PBEsol+SOC predicts that GdScSi in I4/mmm has a net moment of 2.6 μB per atom.